Calculated properties

formula; symmetry; case; functional; remark; result
Ga3Te2Se; C2/m; isolated sheet, 1 layer thick; PBE+D3(BJ); -; E_vac − E_VBM 5.15 eV
tetragonal Pt2Si; -; (100) surface plane, 9.9 Å thick; PET-OMat-S (machine-learned potential); -; surface formation energy 1.45 J m-2
V2NbTaO10; Pm; -; DFT-r2SCAN; doubtful; a-axis length 5.122 Å
NbTaCN; R3m; (11-20) surface plane, 6.3 Å thick; DFT-PBE; -; N(E) within ~0.2 eV of EF 0.548 states/eV per atom
Zn3Mn; P4/mmm; neutral Zn vacancy (site 2 of 2), 32-atom simulation cell, Zn-rich chemical potentials; DFT-PBE; -; formation energy 1.01 eV
TlCl; Fm-3m; neutral Cl interstitial, 32-atom cell; DFT-PBE; -; greatest distance moved by any host atom 0.580 Å
TiZrSrBaO6; F-43m; -; DFT-PBEsol; -; incompressibility 173 GPa
MoW2Si6; C2/m; (001) surface plane, 8.9 Å thick; WC; -; N(E) within ~0.2 eV of EF 0.485 states/eV per atom
TiSnBa2O6; Amm2; neutral Ti-on-Ba antisite, 30-site supercell, all Δμ = 0 relative to the elemental phases; DFT-PBEsol; doubtful; formation energy 3.40 eV
Sb2SSeTe; R3m; isolated sheet, 3L; HSE06@PBE; doubtful; E_vac − E_VBM 4.91 eV
orthorhombic PdSi; -; (001) surface plane, 6.1 Å thick; DFT-PBEsol; -; work function 4.58 eV
hcp Co; P6_3/mmc; (10-10) surface plane, 10.6 Å thick; RPBE; -; "N(E) within ~0.2 eV of EF 0.897 states/eV per atom; spin polarization near EF -69.47 %; maximum site-projected spin moment 1.782 μ_B"